Calculated properties

amorphous In-Ga-Zn oxide (In:Ga:Zn = 4:1:1), In atom (bonded to 5 O; 3.90 Å from the defect) at an O vacancy with one H 3.6 Å away (charge -1; as H on metal; the missing O was bonded to 2 In, 1 Ga and 1 Zn; the metals nearest to the vacant site are Zn at 1.8 Å, In at 1.8 Å, Zn at 2.5 Å, In at 2.7 Å and In at 3.5 Å) / r2SCAN meta-GGA (remark: such values missed their lab check, which had only other elements; a learned potential made the glass; it may ionize in a larger cell; metals trap two of the electrons, and in HSE06 such forms are almost never as stable as charge +1) / ¹¹⁵In C_Q -221 MHz / EFG asymmetry parameter η 0.44